| Formula | Symmetry | Theory | Formation energy [eV/atom] |
|---|---|---|---|
| ZrAu2Hg | Fm-3m | DFT-r2SCAN | -0.39 |